Compound; System; Theory; Remark; Isotropic hyperfine parameter a for ¹¹B [MHz]; Dipolar hyperfine coupling T of ¹¹B (A∥ = a_iso + 2T) [MHz]; ¹¹B nuclear quadrupole coupling eQV_zz/h [MHz]; Voronoi atomic spin population ρ [electrons]
zinc-blende BN; Si_B center, charge 0, spin 1/2, about C3v symmetry, nucleus: B with 4 N at 1.55 to 1.57 Å, 2.58 Å from the atom with the most spin, mean of 3 alike; PBEsol on HSE06 geometries; "this charge is never the stable one; the cell is far too small for this state"; -0.19; 0.63; 0.49; 0.013